Simulation summary

- Sc4Al3N7 [R-3m]: DFT (PBEsol) hole eff. mass (directional harmonic avg.) 0.437 m_e
- tetragonal TaNaSO₂ [P4/mmm], biaxially strained by -1% in the (110) plane: DFT-LDA (remark: doubtful) hole eff. mass (directional harmonic avg.) 0.429 m_e